DFT results

1. Ni at the (21-31) twin interface of hcp Ru, Ru substitutional site, 3.5 Å off the boundary plane, 1 solute/0.93 nm²: DFT-r2SCAN (remark: this method missed its lab check) ΔE_seg (bulk Ru substitutional reference, negative = exothermic segregation) -0.28 eV